[PBE+D3(BJ)] In2AlP3 [Imm2], (010) surface, 18.2 Å film: IP = 5.21 eV
[revTPSS] TaSi2C3 [P3m1, trigonal], substitutional Al on the Ta site (Al_Ta), 1 in 4 (remark: doubtful: the average over energy may be far from the value at the Fermi level itself, and can even change the other way): DOS within ~0.4 eV of EF = 0.186 states/eV per atom
[PBEsol] ZrWN2 [P-6m2] (remark: doubtful: it includes the strain energy of another functional's geometry): E_form = -0.92 eV atom⁻¹
[PBEsol] zinc blende gallium monoarsenide: cell parameter a = 5.661 Å; vs expt.: a = 5.654 Å (zincblende)
[PET-OMat-S (machine-learned potential)] face-centered cubic hafnium metal, neutral Hf interstitial (Hf_i), 27-atom cell, from the pure elements: formation energy E_f = 3.86 eV
[LDA] InGaAlAs3(010) surface [Imm2, orthorhombic], 10.4 Å film: E_vac − E_CBM = 4.31 eV
[PBEsol] ScAlN2 [Cm], (010) surface, 5.1 Å film: ⟨dNN⟩ = 1.896 Å, extent of the slab's atomic coordinates along the surface normal = 3.594 Å, closest atom–atom distance = 1.823 Å
[WC] PtNiGe2 [Pmn21], (100) surface, 7.2 Å film (remark: doubtful: it includes the strain energy of another functional's geometry): surface energy γ = 1.48 J/m^2